## the aqueous oxidation of the Si-Si bond of SiH(SiH3)(OH)-SiH3 (a cluster model of silicon) by H2O2 with HF, 3 further explicit waters, etchant at 1 mol/L, its parts already together, one-step oxidation
PBE0-D3(BJ)/SMD//B3LYP-D4 results
remark: this method missed its lab check
Gibbs energy of activation at 25 °C taken as the largest increase from the reactants or any preceding minimum: 86.9 kJ/mol
log10 of the reaction rate per bond in 1/s from the Eyring equation at 25 °C with the preassociated etchant complex at 1 M: -2.4

## the aqueous oxidation of the In-As bond of In(OH)2(H2O)-AsH2 (a cluster model of InAs) by H2O2, 2 further explicit waters, etchant at 1 mol/L, an alternative to the lowest path found, multistep oxidation
LC-ωPBE-D3(BJ)/SMD//B3LYP-D4 results
remark: this method missed its lab check; the metal has fewer neighbors than in many solids, so may react far more easily than its film; the metal may hold too few waters; ωB97M-V's barriers on metals are below measured ones
Gibbs energy of activation at 25 °C taken as the largest increase from the reactants or any preceding minimum: 141.4 kJ/mol

## the aqueous cleavage of the Si-N bond of Si(CH3)(NH2)2-NHSiH3 (a cluster model of SiCN) by two HF, 3 further explicit waters, etchant at 1 mol/L, its parts already together, associative path
r2SCAN-D4/SMD//B3LYP-D4 results
remark: this method missed its lab check; probably overstates the barrier, as another protonated group would leave first; ωB97M-V's Si-N barriers are far below those from measured etch rates
Gibbs energy of activation at 25 °C taken as the largest increase from the reactants or any preceding minimum: 40.7 kJ/mol
log10 of the reaction rate per bond in 1/s from the Eyring equation at 25 °C with the preassociated etchant complex at 1 M: 5.7

## the aqueous cleavage of the Sc-O bond of Sc(OH)F(H2O)-OSc(OH)2(H2O) (a cluster model of Sc2O3) by H3PO4, 3 further explicit waters, etchant at 1 mol/L, an alternative to the lowest path found, a path on which the metal first binds the new group
LC-ωPBE-D3(BJ)/SMD//B3LYP-D4 results
remark: this method missed its lab check; the metal has fewer neighbors than in many solids, so may react far more easily than its film; the metal may hold too few waters; ωB97M-V's barriers on metals are below measured ones; forms with a further bridge, which can be much lower, were left out
Gibbs energy of activation at 25 °C taken as the largest increase from the reactants or any preceding minimum: 49.1 kJ/mol

## F⁻-induced Ge-Ge bond breaking in GeH2(GeH3)-GeH3 (a germanium cluster model) in water, 2 additional explicit H₂O, etchant at 1 mol L⁻¹, alternative pathway (direct, no adduct) rather than the lowest found
ωB97M-V/SMD//B3LYP-D4 results
remark: this method missed its lab check; rough, as a constrained structure stands in for a saddle; ωB97M-V's barriers for Ge and SiGe are far above those from measured etch rates
Gibbs energy of activation at 25 °C taken as the largest increase from the reactants or any preceding minimum: 143.9 kJ/mol

## Si-C scission of Si(OH)3-C2H5 by HF2⁻ in water, modelling a low-k film before or after plasma exposure, 3 extra explicit water molecules, etchant 1 M, non-lowest alternative pathway, dissociative route
ωB97M-V/C-PCM//B3LYP-D4 results
remark: this method missed its lab check; rough, as a constrained structure stands in for a saddle
Gibbs energy of activation at 25 °C taken as the largest increase from the reactants or any preceding minimum: 191.9 kJ/mol

## aqueous etching reaction in which HF acts with H3PO4 to split the Si–N bond of Si(NH2)(OH)2-NH2 (a model cluster for Si3N4), associative route in 1 M pre-associated etchant with 3 extra explicit solvent waters
ωB97M-V/C-PCM//B3LYP-D4 results
remark: this method missed its lab check; ωB97M-V's Si-N barriers are far below those from measured etch rates
Gibbs energy of activation at 25 °C taken as the largest increase from the reactants or any preceding minimum: 68.1 kJ/mol
log10 of the reaction rate per bond in 1/s from the Eyring equation at 25 °C with the preassociated etchant complex at 1 M: 0.9

## Si-O bond breaking by H2O in the water-solvated Si(OSiH3)(OH)2-OSiH3 cluster model of SiO2, no further explicit waters, etchant at 1 mol/L, an alternative to the lowest path found, associative path
ωB97M-V/C-PCM//B3LYP-D4 results
remark: this method missed its lab check
Gibbs energy of activation at 25 °C taken as the largest increase from the reactants or any preceding minimum: 143.1 kJ/mol